Calculated properties

According to DD-PBE0 on HSE06 geometries, B on Si's site next to Mg on Si's site in 4H-SiC (space group P63mc) (4H polytype, charge -1, spin 1, on the quasi-cubic site of Si and the quasi-cubic site of Si, about C1 symmetry, nucleus: Si with 4 C at 1.88 to 1.90 Å, 1.88 Å from the atom with the most spin) (remark: the ground state is unsure; the isotropic part lacks core polarization) has a ²⁹Si Fermi contact term of 15.4 MHz and an anisotropic part b of the silicon-29 hyperfine interaction (where A∥ = a + 2b) of -0.52 MHz.

At the ωB97M-V/SMD//B3LYP-D4 level, silicon–oxygen bond rupture by the combined action of HF and HCl in water for the Si(CH3)2(OH)–OSiH3 cluster representing a low-k organosilicate (3 more waters included explicitly, 1 mol dm⁻³ etchant with its components already associated, proceeds associatively) (remark: this method missed its lab check; the change with temperature is unreliable) shows a Gibbs free energy of activation ΔG‡ at 80 °C for the greatest climb from the reactants or any previously reached minimum of 68.6 kJ/mol and a log10 of the per-bond transition state theory rate in s⁻¹ at 80 °C with 1 M preformed etchant complex of 2.7.

At the r²SCAN+rVV10 level, the reaction In-O + NH3 → In-NH2 + H-O of one molecule with one In-O bond in amorphous-phase In2O3 (activated complex, typical 2.15 Å In–O bond, attacked In bonded to 5 O, the O that leaves bonded to 4 In at 99°, 102° and 107° to the bond) (remark: a learned potential made the glass; other bonds change too; the attacked bond doesn't fully break) shows a r(In_attacked–O_leaving) of 2.06 Å, a distance between the attacked In and the N of the molecule of 3.13 Å, a distance between the N of the molecule and the transferred H of 1.18 Å and an interatomic distance between the departing O and the migrating H of 1.23 Å.

According to rev-vdW-DF2, the cleavage of CH3NH2* into CH2NH2* and H* on the Al/Cu-terminated (101) surface of θ-phase CuAl2 has a TS C···H distance (bond cleavage) of 1.68 Å, an absolute value of the transition-state imaginary frequency, frozen slab of 1116 cm-1, a Bader charge on the adsorbate in the transition state (net) of -0.51 e and a zero-point energy contribution to the forward activation barrier of -0.17 eV.

At the ωB97M-V/SMD//B3LYP-D4 level, the first transition state in the aqueous cleavage of the Ge-Ge bond of GeH(OH)2-GeH3 (a cluster model of germanium) by F⁻ with NH4⁺ (3 further explicit waters, etchant at 1 mol/L, its parts already together, direct path with no adduct; at this point: Ge-F forms and Ge-Ge breaks) shows a Wiberg bond index (WBI) for the Ge-Ge bond to the departing group of 0.17, a q_IAO(central Ge) of 1.49 e, a charge of the departing Ge atom in the intrinsic atomic orbital basis of -0.36 e and a Wiberg bond order (WBO) of the forming germanium–fluorine bond of 0.57.

According to HSE06-D3(BJ)//r²SCAN+rVV10, the reaction Cu(CH3COO)* + Cl* + CH3COOH(g) → Cu(CH3COO)2* + HCl(g) at a top Cu atom (originally bonded to 4 Cl) on (001) facet of CuCl2 (A = 1.67 nm² per surface cell) (remark: not checked against measurements; a lower magnetic state may exist) has a reaction energy ΔE for taking up the ligand of 0.56 eV.

At the r²SCAN level, an O vacancy next to 2 substitutional La on 2 Hf sites near the amorphous SiO2/monoclinic HfO2(001) interface (0.2 Å from interface 1, on the monoclinic HfO2 side) (remark: one site in one model; one charge is only metastable; the defect moves or rebonds away from this site; the same calculation in HSE06 missed its lab check) shows a 0/-1 transition energy with respect to the valence-band top of monoclinic HfO2 of 4.86 eV.

At the DD-PBE0 on HSE06 geometries level, Hf on Al's site next to a vacancy of O in alpha-Al2O3 (space group R-3c) (charge -2, spin 1/2, about C1 symmetry) shows a total net spin on aluminum atoms of 0.30 electrons, a total net spin on hafnium atoms of 0.44 electrons and a total net spin on oxygen atoms of 0.26 electrons.

At the binary-encounter-Bethe (BEB) theory on G0W0 levels//ωB97X-D3(BJ) level, gaseous SnMe2(CF3) (name: dimethyl(trifluoromethyl)tin) (remark: not checked against measurements) shows a total electron ionization cross section at 70 eV of 15.0 Å², a total electron ionization cross section at 100 eV of 14.9 Å², a total electron ionization cross section at 200 eV of 12.4 Å², a total electron ionization cross section at 500 eV of 7.55 Å² and a total electron ionization cross section at 1000 eV of 4.66 Å².

At the HSE06 on r²SCAN geometries level, a Zn atom (bonded to 4 O at 1.85 to 2.13 Å) in non-crystalline In–Ga–Zn oxide with [In]:[Ga]:[Zn] = 2:3:1 (defect-free quenched configuration #8) (remark: such values missed their lab check; a learned potential made the glass) shows a ⁶⁷Zn NMR quadrupolar coupling parameter C_Q of -34.9 MHz.

According to HSE06 (partly with r²SCAN force constants) + T-matrix and Boltzmann transport, a Br dopant on an O site (BrO) in wurtzite zinc(II) oxide (space group P6_3mc, no. 186) ([defect] = 1×10²⁰ cm⁻³, q = +1, ignoring scattering from mobile carriers) (remark: the same calculation in r2SCAN missed its lab check on dopants that give free carriers; the defect's scattering is probably a little low) has a κ_lat perpendicular to c at 300 K of 32.9 W/(m K) and a κL ∥ c at 300 K of 34.5 W/(m K).

At the LAK on r²SCAN geometries level, an O atom (bonded to 4 Zn; 3.83 Å from the defect) at interstitial H (charge -1; as H on metal; nearest metals Zn at 1.6 Å, Zn at 1.6 Å, Ga at 3.0 Å, Zn at 3.5 Å and Zn at 3.6 Å) in amorphous Ga-Zn oxide (Ga:Zn = 1:2) (remark: such values missed their lab check; a learned potential made the glass; usually not the lowest form at this charge; includes a lasting rearrangement of the glass) shows a ¹⁷O C_Q of 0.91 MHz.

At the HISS level, the Ge vacancy (VGe) in quartz-type germanium oxide (net magnetization 0 μB (q = 0), 1 μB (q = -1), metastable geometry for q = -1) (remark: one charge is never the lowest (negative U); such values missed their lab check) shows an E_opt (vertical), electron photoionization to the conduction band from charge -1 of 2.97 eV and a vertical emission energy for recombination of a valence band hole with the defect in charge state -1 of 3.94 eV.

At the r²SCAN level, a Ga atom (bonded to 4 O; to 5 O without the defect; 1.96 Å from the defect) at an O vacancy holding one H (charge +1; as H on metal; the missing O was bonded to 3 Ga; nearest metals Ga at 1.6 Å, Ga at 2.0 Å, Ga at 3.0 Å, Ga at 3.1 Å and Zn at 3.3 Å) in a-GaZnO (Ga:Zn = 5:1) (remark: not checked against measurements; a learned potential made the glass; includes a lasting rearrangement of the glass; without the cell's charged background, about 0.2 eV higher per unit of positive charge; with the core hole its sign may differ) shows an initial-state Ga 1s core-level binding energy shift relative to the Ga average in the defect-free film of 0.55 eV and an initial-state Ga 1s core-level binding energy shift relative to the same atom in the defect-free structure of 0.20 eV.

According to r²SCAN, a threefold-coordinated Ge atom bonded to three Si atoms near the interface of strain-relaxed Si0.75Ge0.25(001) with SiO2 (0.5 Å into the Si0.75Ge0.25 from interface 2, total charge 0, reaction: Ge• + NH3 → Ge-NH2 + H) (remark: one path at one site in one model; the bonds that change differ from those named; the released atom ends up bonded, not free; not checked against measurements) has a transition-state energy relative to the isolated neutral dangling bond and gas-phase NH3 of 1.59 eV.

At the transition-state theory on r²SCAN+rVV10 level, a stepped W(110) surface with a single Sn adatom at a close-packed step (remark: this method missed its lab check on barriers; the slab's magnetism may be an artefact) shows a terrace hopping rate per path at 25 °C of 11000 s⁻¹, a terrace hopping rate per path at 100 °C of 510000 s⁻¹, a terrace hopping rate per path at 250 °C of 4e+07 s⁻¹ and a terrace hopping rate per path at 400 °C of 4.6e+08 s⁻¹.

According to RPBE//r²SCAN+rVV10, the reaction La(OiPr)2* + F* + iPrOH(g) → La(OiPr)3* + HF(g) at a top La atom (originally bonded to 9 F) on (0001) facet of LaF3 (A = 1.33 nm² per surface cell) (remark: not checked against measurements) has a reaction energy ΔE for taking up the ligand of 1.22 eV.

At the PBEsol on rescaled r²SCAN geometries level, a suspended (0001)-oriented film, 1.3 nm in thickness, of tantalum mononitride (space group P-6m2, no. 187) (9 atomic planes, Ta termination on each side, ordered H adsorption on the top surface at 6.7 atoms nm⁻²) (remark: a slightly lower magnetic state may exist) shows a DOS(EF) normalised by the number of atoms in the conductor of 0.222 states/(eV atom).

At the LAK on r²SCAN geometries level, an In atom (neighbours O at 2.03, 2.15, 2.19 and 2.26 Å; H at 1.78 Å; nearest metal Zn at 3.00 Å; 1.78 Å from the defect) at an O vacancy with one H 2.5 Å away (charge 0; as H on metal; the missing O was bonded to 1 In, 1 Ga and 2 Zn; the metals nearest to the vacant site are Ga at 1.8 Å, Zn at 2.1 Å, In at 2.4 Å, Zn at 2.5 Å and Ga at 3.3 Å) in non-crystalline In–Ga–Zn oxide with [In]:[Ga]:[Zn] = 1:1:4 (remark: not checked against measurements; a learned potential made the glass; the isotropic part lacks core polarization; this form is never the stable one in HSE06) shows a ¹¹⁵In isotropic hyperfine coupling constant of -68.3 MHz, an A_min(¹¹⁵In) (hyperfine principal value of smallest magnitude) of -61.4 MHz, a ¹¹⁵In HFCC (intermediate-magnitude principal component) of -71.1 MHz and a principal value of A(¹¹⁵In) with the largest magnitude of -72.4 MHz.

According to transition-state theory on ωB97M-V//r²SCAN+rVV10, the etch step F2(g) → F (near the surface, with no covalent bond to it) + F (on 1 Mo) (F2 breaking its F-F bond) on unmodified α-MoO3(010) surface (A = 1.29 nm² per surface cell) (remark: not checked against measurements; the slab may be too thin) has a log10 of the gas-surface reaction rate per open site in s⁻¹ at 1 Torr and 25 °C, gas phase as the initial state of -21.9, a log10 of the gas-surface reaction rate per open site in s⁻¹ at 1 Torr and 250 °C, gas phase as the initial state of -11.4 and a log10 of the gas-surface reaction rate per open site in s⁻¹ at 1 Torr and 600 °C, gas phase as the initial state of -5.7.

According to r²SCAN, an Ga atom inserted into amorphous Y2O3 (energetically preferred site of each cell, arithmetic mean over cells) (remark: not checked against measurements; a learned potential made the glass) has a charge-state transition level (0/+1) referenced to the VBM of 3.60 eV.

At the ωB97M-V//ωB97X-D3(BJ) level, the gas-phase ion-pair formation e⁻ + NbCl5(NCMe) → NbCl5⁻ + MeCN⁺ + e⁻ (NCMe: acetonitrile) (remark: not checked against measurements) shows a thermochemical threshold Eth(0 K) of 9.19 eV.

According to DD-PBE0 on HSE06 geometries, a complex of the O vacancy and a La dopant on a Hf site (VO–LaHf) in HZO (space group Pc, no. 7) (polar orthorhombic phase, Hf and Zr in alternate (001) planes, charge -2, spin 1/2, on the O site with 2 Hf and 1 Zr at a mean 2.11 Å, about C1 symmetry, nucleus: Zr with 7 O at 2.00 to 2.29 Å, with the most spin) (remark: hardly checked against measurements for such a metal; the orbital term is left out, and may be large; the isotropic part lacks core polarization) has an anisotropic component (A∥ − A_iso)/2 of the ⁹¹Zr hyperfine tensor of -10.4 MHz.

At the r²SCAN+rVV10//rev-vdW-DF2 level, the reaction CHNH* → CH* + NH* on Al/Cu-terminated η2-CuAl(001) (axes b < c < a) (remark: the same calculation in rev-vdW-DF2 missed its lab check) shows an intrinsic activation energy of the surface step, from the adsorbed reactant of 1.72 eV.